r2SCAN run on baddeleyite-type hafnia, bromine-for-oxygen substitution, ground-state configuration in each charge state (remark: not checked against measurements) finished: lowest principal elastic dipole moment at charge +1 and E_F = E_v (positive sign: defect expands the lattice) = -0.6 eV, intermediate principal component of the defect elastic dipole in charge state +1, Fermi energy at the valence-band maximum, positive for a defect that expands the host = 9.4 eV, largest principal value of the elastic dipole tensor in charge state +1 with the Fermi level at the VBM (positive for lattice expansion) = 29.1 eV
DD-r²SCAN run on CuAu-I ordered As2GaIn (space group P-4m2), silicon-for-gallium substitution, ordered alloy, ground-state structure in each charge state (remark: not checked against measurements) finished: lowest principal elastic dipole moment at charge +1 and E_F = E_v (positive sign: defect expands the lattice) = -2.3 eV, intermediate principal component of the defect elastic dipole in charge state +1, Fermi energy at the valence-band maximum, positive for a defect that expands the host = -0.1 eV, largest principal value of the elastic dipole tensor in charge state +1 with the Fermi level at the VBM (positive for lattice expansion) = -0.1 eV
DD-r²SCAN run on α-quartz silicon dioxide, niobium-for-silicon substitution, ground-state configuration in each charge state (remark: not checked against measurements) finished: lowest principal elastic dipole moment at charge +1 and E_F = E_v (positive sign: defect expands the lattice) = -0.8 eV, intermediate principal component of the defect elastic dipole in charge state +1, Fermi energy at the valence-band maximum, positive for a defect that expands the host = 3.3 eV, largest principal value of the elastic dipole tensor in charge state +1 with the Fermi level at the VBM (positive for lattice expansion) = 5.6 eV
r2SCAN run on C54 titanium disilicide, chromium-for-titanium substitution (remark: not checked against measurements) finished: minimum principal component of the elastic dipole tensor (positive = expansive) = -7.7 eV, intermediate eigenvalue of the elastic dipole tensor (positive for lattice expansion) = -7.1 eV, largest principal value of the elastic dipole tensor (positive for lattice expansion) = -6.0 eV
HSE06 run on beta-silicon nitride, oxygen-for-nitrogen substitution, ground-state configuration in each charge state (remark: not checked against measurements) finished: lowest principal elastic dipole moment at charge +1 and E_F = E_v (positive sign: defect expands the lattice) = -1.9 eV, intermediate principal component of the defect elastic dipole in charge state +1, Fermi energy at the valence-band maximum, positive for a defect that expands the host = -1.9 eV, largest principal value of the elastic dipole tensor in charge state +1 with the Fermi level at the VBM (positive for lattice expansion) = -1.8 eV
r2SCAN run on beta-Ga2O3 (space group C2/m), C on O's site next to Si on Ga's site, in its lowest form at each charge (remark: the pair may not be bound; not checked against measurements) finished: lowest principal elastic dipole moment at charge +1 and E_F = E_v (positive sign: defect expands the lattice) = -12.4 eV, intermediate principal component of the defect elastic dipole in charge state +1, Fermi energy at the valence-band maximum, positive for a defect that expands the host = 4.3 eV, largest principal value of the elastic dipole tensor in charge state +1 with the Fermi level at the VBM (positive for lattice expansion) = 5.3 eV
HSEsol run on diamond (carbon), nitrogen-vacancy (NV) center, ground-state configuration in each charge state finished: lowest principal value of the force dipole tensor at defect charge q = 0 (positive when it dilates the crystal) = -9.3 eV, median of the three elastic dipole tensor eigenvalues for the defect with charge 0 (positive when the crystal tends to expand) = -0.4 eV, maximum eigenvalue of the elastic dipole tensor P_ij for q = 0 (positive = expansive) = 9.0 eV
r2SCAN run on 4H-SiC (space group P63mc), B on Si's site next to F on C's site, in its lowest form at each charge (remark: not checked against measurements) finished: lowest principal value of the force dipole tensor at defect charge q = 0 (positive when it dilates the crystal) = -18.3 eV, median of the three elastic dipole tensor eigenvalues for the defect with charge 0 (positive when the crystal tends to expand) = 6.0 eV, maximum eigenvalue of the elastic dipole tensor P_ij for q = 0 (positive = expansive) = 7.7 eV
DD-r²SCAN run on sinoite (disilicon dinitride oxide), boron-for-silicon substitution, ground-state configuration in each charge state (remark: the supercell may bias an open shell's anisotropy; not checked against measurements) finished: lowest principal value of the force dipole tensor at defect charge q = 0 (positive when it dilates the crystal) = -9.9 eV, median of the three elastic dipole tensor eigenvalues for the defect with charge 0 (positive when the crystal tends to expand) = -7.4 eV, maximum eigenvalue of the elastic dipole tensor P_ij for q = 0 (positive = expansive) = -6.6 eV
HSE06 run on HZO (space group Pc), sulfur in an interstitial position, chemically ordered alloy, most stable configuration on the diffusion path (remark: a rival form or path lies close; not checked against measurements) finished: lowest principal elastic dipole moment at charge +2 and E_F = E_v (positive sign: defect expands the lattice) = 6.4 eV, intermediate principal component of the defect elastic dipole in charge state +2, Fermi energy at the valence-band maximum, positive for a defect that expands the host = 17.8 eV, largest principal value of the elastic dipole tensor in charge state +2 with the Fermi level at the VBM (positive for lattice expansion) = 34.4 eV
HSE06 run on aluminum nitride, sodium-for-aluminum substitution, ground-state configuration in each charge state (remark: not checked against measurements) finished: lowest principal elastic dipole moment at charge -2 and E_F = E_v (positive sign: defect expands the lattice) = -0.7 eV, intermediate principal component of the defect elastic dipole in charge state -2, Fermi energy at the valence-band maximum, positive for a defect that expands the host = 22.4 eV, largest principal value of the elastic dipole tensor in charge state -2 with the Fermi level at the VBM (positive for lattice expansion) = 22.4 eV
RPBE run on θ-CuAl2 (space group I4/mcm), W on Cu's site (remark: not checked against measurements) finished: minimum principal component of the elastic dipole tensor (positive = expansive) = 4.8 eV, intermediate eigenvalue of the elastic dipole tensor (positive for lattice expansion) = 6.0 eV, largest principal value of the elastic dipole tensor (positive for lattice expansion) = 6.0 eV